{"formula": "gas-phase silylation MoH2Cp2 + SiH2Cl2 → MoH(SiHCl2)Cp2 + H2", "xc": "ωB97X-D3(BJ)", "entropy of reaction at 298 K and 1 bar [J/(mol K)]": -50.3, "ZPE contribution to the enthalpy of reaction [kJ/mol]": -11.3}
{"formula": "bimolecular gas-phase abstraction step H + GeCl₂ → GeCl + HCl", "xc": "ωB97X-D3(BJ)", "entropy of reaction at 298 K and 1 bar [J/(mol K)]": 22.8, "ZPE contribution to the enthalpy of reaction [kJ/mol]": 14.5}
{"formula": "gas-phase reaction Si(CH3)2(N(CH3)2)2 + Si(OH)2(OSiH3)2 → Si(CH3)2(N(CH3)2)(OSi(OH)(OSiH3)2) + HN(CH3)2", "case": "second reactant: a molecular model of a geminal silanol; surface modeled: silica", "xc": "ωB97X-D3(BJ)", "entropy of reaction at 298 K and 1 bar [J/(mol K)]": -38.4, "ZPE contribution to the enthalpy of reaction [kJ/mol]": 6.4}
{"formula": "the gas-phase ligand exchange TaI5 + Zn(C2H5)2 → Ta(C2H5)I4 + Zn(C2H5)I", "xc": "ωB97X-D3(BJ)", "entropy of reaction at 298 K and 1 bar [J/(mol K)]": 5.4, "ZPE contribution to the enthalpy of reaction [kJ/mol]": 2.5}